[HSE06] SiO2/Si(001) stack (structure 3), O atom (bonded to 2 Si at 1.60 Å with an angle of 156°; 2.9 Å from the defect's centre; 4.6 Å into the amorphous SiO2 from the interface) at an O dangling bond (backed by one Si) with F in place of the O (charge 0; 5.4 Å into the amorphous SiO2 from the interface) in a stack (remark: one small model of the interface): IAO partial charge on O in the ground state = -0.92 e